Calculated properties

compound & symmetry & system & theory & result \\
\hline
intermetallic MgTi$_{5}$ & P-6m2, #187 & (11-20)-oriented surface, thickness t = 8.8 Å & DFT (r2SCAN) & average nearest-neighbour interatomic distance 2.775 Å; height difference between the highest and lowest nuclei in the film 8.018 Å; minimum atomic pair distance r$_{min}$ 2.690 Å \\
intermetallic SrAu$_{2}$ZnGa & I-4m2, #119 & (100)-oriented surface, thickness t = 6.4 Å & DFT (r2SCAN) & average nearest-neighbour interatomic distance 2.720 Å; height difference between the highest and lowest nuclei in the film 4.354 Å; minimum atomic pair distance r$_{min}$ 2.552 Å \\
UBiTe & P4/nmm & (100) surface, 6.5 Å film & DFT (PBEsol) & average nearest-neighbour interatomic distance 3.086 Å; height difference between the highest and lowest nuclei in the film 4.728 Å; minimum atomic pair distance r$_{min}$ 2.966 Å \\
W2IrPt & P4/mmm & (110) surface, 5.8 Å film & DFT (r2SCAN) & average nearest-neighbour interatomic distance 2.687 Å; height difference between the highest and lowest nuclei in the film 3.766 Å; minimum atomic pair distance r$_{min}$ 2.669 Å \\
intermetallic CaPd$_{2}$In$_{7}$ & I4/mmm, #139 & (100)-oriented surface, thickness t = 9.2 Å & DFT (r2SCAN) & average nearest-neighbour interatomic distance 2.839 Å; height difference between the highest and lowest nuclei in the film 7.654 Å; minimum atomic pair distance r$_{min}$ 2.625 Å \\
tantalum cobalt nickel silicide (TaCo$_{2}$NiSi$_{5}$) & - & (11-20) thin film, approximately 8 Å thick, indexed in the ordered unit cell, with Ru on the outermost Co sites & DFT (PBEsol) & average nearest-neighbour interatomic distance 2.322 Å; thickness between the outermost atoms 5.974 Å; nearest-neighbour distance from a substitution site to the rest of the slab 2.360 Å \\
nickel bismuth telluride (Ni$_{3}$Bi$_{2}$Te$_{2}$) & - & (001) thin film, approximately 12 Å thick, indexed in the ordered unit cell, with As on the outermost Bi sites & DFT (PBEsol) & average nearest-neighbour interatomic distance 2.512 Å; thickness between the outermost atoms 8.558 Å; nearest-neighbour distance from a substitution site to the rest of the slab 2.468 Å \\
La8CuSn2 & P-1 & (010) surface, 6.4 Å film & DFT (PBEsol) & average nearest-neighbour interatomic distance 3.063 Å; height difference between the highest and lowest nuclei in the film 4.806 Å; minimum atomic pair distance r$_{min}$ 2.908 Å \\